## reaction between adsorbed cyclo[C(C(CH$_{3}$)$_{2}$)CH(O)CHC(CH$_{2}$)CHCH] and adsorbed O that yields adsorbed cyclo[C(C(CH$_{2}$)(CH$_{3}$))CH(O)CHC(CH$_{2}$)CHCH] and OH on Ru(0001)
rev-vdW-DF2 results
remark: not checked against measurements
reaction energy (each species adsorbed separately): -0.03 eV

## CNH$_{2}$(ads) → NH$_{2}$(ads) + C(ads) on Mo(111)
optB88-vdW//rev-vdW-DF2 results
remark: not checked against measurements
reaction energy (each species adsorbed separately): -0.64 eV

## SiCl(CH3)2* → SiClCH3* + CH3* on W(110)
rev-vdW-DF2 results
remark: not checked against measurements
reaction energy (each species adsorbed separately): -0.12 eV

## decomposition of surface-bound CH$_{2}$CHCO to surface-bound CH$_{2}$CCO and hydrogen adatom on Rh(111)
optB88-vdW//rev-vdW-DF2 results
remark: not checked against measurements
reaction energy (each species adsorbed separately): 0.27 eV